First-principles data

According to RPBE, pseudomorphic Fe on Ag(100) (remark: the same calculation in r2SCAN+rVV10 missed its lab check on wetting) has a ΔEf (ML 1) per atom vs. unstrained bulk metal, negative for wetting of 1.45 eV, a ΔEf (ML 2) per atom vs. unstrained bulk metal of -0.19 eV, a ΔEf (ML 3) per atom vs. unstrained bulk metal of 0.05 eV, a change in surface energy on adding the first monolayer, relative to the bulk metal of 2.62 J/m², a per-atom atomization energy of the first adsorbed monolayer, to free atoms and the bare substrate of 2.82 eV and an energy per film atom to move the first monolayer from on top of the substrate to just below its top layer of -0.56 eV.

According to r2SCAN+rVV10, a 4-atom Al cluster on bare MgO(100) (lowest heaped or upright form) has a minimum intra-cluster Al-Al bond length of 2.58 Å, a distance to the nearest surface O atom of 1.95 Å, a net spin magnetisation of the cluster by Hirshfeld partitioning of 0.0 μB and a metal–support adhesion energy of the whole cluster, with the free cluster held in its adsorbed shape (positive if bound) of 3.34 eV.

According to r2SCAN meta-GGA, a metal with a share of the trapped electrons at interstitial H (charge -1; with two electrons trapped on metals) in a-InGaZnO4 (low density, 5.24 g/cc) (remark: such values missed their lab check, which had only other elements; a learned potential made the glass; some sites may ionize in a larger cell; some sites aren't minima in HSE06; most sites include a lasting rearrangement of the glass; most sites are probably less stable than at charge +1) has a site-averaged magnitude of C_Q for ¹¹⁵In (35 sites with In in that position) of 305 MHz, a lower end of the range of ¹¹⁵In C_Q magnitudes at 35 indium sites of 111 MHz, a ¹¹⁵In quadrupole coupling e²qQ/h (C_Q), largest magnitude among 35 sites occupied by In of 479 MHz, a 1σ dispersion in the magnitude of C_Q (e²qQ/h) for ¹¹⁵In over 35 indium sites of 89 MHz, a mean magnitude of the ¹¹⁵In quadrupolar coupling constant C_Q over the 20 sites coordinated by 3 O of 323 MHz and a mean magnitude of the ¹¹⁵In quadrupolar coupling constant C_Q over the 13 sites coordinated by 4 O of 278 MHz.

According to r2SCAN + Landauer transport, the CsCl-type NiAl(110) / Si-terminated fluorite NiSi2(111) junction (bottom-up sequence, lattice matching 12:11 (surface cells), largest strain 1.8%, in-plane rotation of close-packed rows 6° per successive crystal) (remark: this method missed its lab check on sharp joins of pure metals; an idealized interface) has a resistance–area product (RA) of 3.70 fΩ m², a ⟨R⟩ for electrons incident from the bottom NiAl of 80.8 %, an averaged electron reflection probability from the overlying NiSi2 side of 64.8 % and an area-normalised Landauer conductance, G/A of 0.1966 ×10¹⁵ S/m².

According to HSE06+rVV10 on r2SCAN+rVV10 geometries, one K atom on a perfect GaSe monolayer without a substrate (remark: the same calculation in r2SCAN+rVV10 missed its lab check) has an Eb at the lowest-energy site, relative to the free atom (positive = bound) of 1.03 eV and a penetration transition-state energy vs. free atom of 1.92 eV.

At the ωB97M-V//ωB97X-D3(BJ) level, the gas-phase ion-pair formation e⁻ + MoBr(CO)3 → Mo(CO)3⁺ + Br⁻ + e⁻ (remark: not checked against measurements) shows a thermochemical threshold Eth(0 K) of 7.60 eV.

According to ωB97M-V//r2SCAN+rVV10, MoO2Cl2 on a Si(100)-(2×1) slab whose dimer atoms each carry one Cl (coverage 0.85 × 10¹⁴ cm⁻², molecular state) (remark: not checked against measurements; at best metastable, as a reacted form is lower in r2SCAN+rVV10) has an adsorption energy, negative when adsorption is favourable of -0.34 eV.

According to ωB97M-V without VV10//ωB97X-D3(BJ), gaseous Y(MeCp)3 (name: tris(methylcyclopentadienyl)yttrium) (remark: not checked against measurements) has a mean static electronic polarisability of 33.3 Å³.

According to HISS, a C dangling bond on a top-layer C_Si antisite back-bonded to three C atoms near the polar-face SiO2/4H-SiC interface (model 4) (0.9 Å into the 4H-SiC from interface 1, the Si face, (0001), of 4H-SiC against SiO2, total charge -1, reaction: C-H + H in a bond of the channel → bare C + H2) (remark: one path at one site in one model; the bonds that change differ from those named; the same calculation in HSE06 missed its lab check) has an energy of the initial state relative to the neutral dangling bond alone, H2 in the gas and an electron at the conduction edge of 4H-SiC of -1.12 eV, an energy of the transition state relative to the neutral dangling bond alone, H2 in the gas and an electron at the conduction edge of 4H-SiC of 0.85 eV and an energy of the final state relative to the neutral dangling bond alone, H2 in the gas and an electron at the conduction edge of 4H-SiC of 0.38 eV.

At the PBE0-D3(BJ)/SMD//B3LYP-D4 with no outer waters level, the aqueous conversion of [In(C6H5O7)(H2O)3] (octahedral, singlet, ligand bound by 1 alcohol O and 2 carboxyl O, protonated at carboxyl O) to [In(C6H6O7)(OH)(H2O)2] (octahedral, singlet, ligand bound by 1 alcohol O and 2 carboxyl O, protonated at carboxyl O ×2) (balanced by liquid water; ligand, in any protonation state: citrate) (remark: not checked against measurements) shows a standard Gibbs free energy change at 25 °C of 18.1 kJ mol⁻¹.

At the DFT (PBEsol) level, H atom adsorption on the (110) surface of Mo (space group Im-3m, #229) (step-site H bonded to 2 edge plus 1 terrace Mo neighbors, non-reconstructed (5 4 -1) slab, steps ∥ [1-11], 11.5 Å terraces, 8.1 Å of step per adsorbate) (remark: not checked against measurements) shows a ΔE vs. lowest-energy terrace site of 0.05 eV.

According to PBEsol on HSE06 geometries, the divacancy in cubic diamond (C) (charge +1, spin 1/2, about Cs symmetry, nucleus: C with 3 C at 1.49 to 1.51 Å, 2.64 Å from the atom with the most spin) (remark: may be spin-contaminated) has a carbon-13 contact hyperfine coupling of -22.7 MHz, a ¹³C anisotropic hyperfine parameter b (A∥ = a + 2b) of -8.77 MHz and an integrated spin magnetization in the atom's Voronoi volume of -0.085 electrons.

According to HSE06 on r2SCAN+rVV10 geometries, a nonpolar o-phase (Pbcn) Hf0.5Zr0.5O2 (010) film with 2 layers of metal ions and vacuum on both sides (orientation given in the axes of a 4.9 × 5.7 × 5.2 Å cell, Hf planes alternating with Zr planes, both faces clean) (remark: not checked against measurements) has an energy of the parent bulk crystal relative to the bulk monoclinic (P21/c) phase of 84.1 meV per cation.

At the RPBE level, the vacancy-mediated jump of one Re solute atom into an adjacent vacant Ta site in Ta (space group Im-3m, #229) (migration path of 2.86 Å, initial-to-final site vector (0.5, 0.5, 0.5) in crystal coordinates) (remark: not checked against measurements) shows an activation barrier for the jump of 1.27 eV.

At the r2SCAN on HSE06 geometries level, a native N interstitial in wurtzite GaN (space group P63mc, #186) (charge state +1, S = 1, approximately Cs symmetry) shows a total spin population on the Ga atoms of 0.16 electrons and a total spin population on the N atoms of 1.84 electrons.

At the rev-vdW-DF2 level, CH2NC(ads) → CH2(ads) + CN(ads) on CoSi2(111) with Si termination (remark: this method missed its lab check) shows a transition-state energy relative to the adsorbed reactant of 1.06 eV.

At the PBE0-D3(BJ) level, the gas-phase reaction HfEt → Hf + Et shows a d(Hf-C) to the leaving ligand in the reactant of 2.129 Å, a total Wiberg-Mayer bond order to the leaving ligand of 1.00, a relaxed bond force constant k_relaxed for the bond that dissociates of 176 N/m, a total Bader charge of the departing ligand in the reactant complex of -0.52 e and a ΔE_elec for dissociation into unrelaxed fragments of 292 kJ mol⁻¹.

According to B2GP-PLYP-D3(BJ)//ωB97X-D3(BJ), the gas-phase dissociative ionization e⁻ + Mo(NH2) → Mo + NH2⁺ + 2 e⁻ (remark: not checked against measurements; a structure keeps a stray imaginary mode) has a thermochemical threshold Eth(0 K) of 13.85 eV.

According to rev-vdW-DF2, Cl in place of one Pt atom 2.3 Å below the Pt(111) surface (remark: this method missed its lab check on pure metals) has a substitution energy of Cl for Pt (Cl referenced to gas-phase HCl minus ½ H2, Pt to solid Pt) of 3.03 eV and a solute segregation energy (zero at the corresponding site 4.6 Å deep, negative where this site is more stable) of -0.24 eV.

According to r2SCAN+rVV10, the reaction Si-N + HF → Si-F + H-N of one molecule with one Si-N bond in glassy Si4O5N2 (at one 1.73 Å bond picked as typical, with the attacked Si bonded to 2 O and 2 N, and the leaving N to 3 Si at angles of 131° and 131° to the bond, before the molecule comes) (remark: a learned potential made the glass) has a net atomic charge on the attacked Si (Bader) of 3.19 e and a net Bader charge on the departing N of -2.29 e.

According to r2SCAN meta-GGA, a Zn atom (bonded to 5 O; 3.81 Å from the defect) at an O vacancy (charge +2; the missing O was bonded to 3 In and 2 Zn; nearest metals Zn at 2.2 Å, In at 2.4 Å, In at 2.4 Å, Zn at 2.4 Å and In at 2.6 Å) in amorphous In-Zn oxide (In:Zn = 1:2) (remark: such values missed their lab check; a learned potential made the glass; the sign means little, as η is near 1) has a C_Q(⁶⁷Zn) of -30.0 MHz and a quadrupolar asymmetry of 0.93.

According to r2SCAN on HSE06 geometries, Fe in an interstitial position in zinc-blende Si0.5Ge0.5 (an ordered alloy, charge 0, spin 1, about Td symmetry, nucleus: Ge with 4 Si at 2.40 Å, 4.8 Å from the atom with the most spin, mean of 4 alike) has an integrated spin magnetization in the atom's Voronoi volume of -0.001 electrons.

At the a collision-limit estimate on ωB97M-V//PBE0-D3(BJ) level, the gas-phase reaction SiEtCl3 → SiEtCl2 + Cl (remark: not checked against measurements) shows a log10 k∞ (s⁻¹), upper bound, 200 °C of -35.2, a log10 k∞ (s⁻¹), upper bound, 300 °C of -26.1 and a log10 k∞ (s⁻¹), upper bound, 400 °C of -19.7.

According to B3LYP-D4/C-PCM with no outer waters, HNO3(aq) (singlet, protonated at O; ligand, in any protonation state: nitrate) has a largest harmonic vibrational wave number ν̃ of 3630 cm⁻¹.